Calculated properties

Compound  Space group  Theory  Remark  Mixing enthalpy with respect to Immm SrRu2Ga5 and Immm CaRu2Ga5 [meV/atom]
SrCaRu4Ga10  C2/m  r²SCAN+D3(BJ)-ATM  doubtful: the cell and its end members may not have kept one structure  -6.158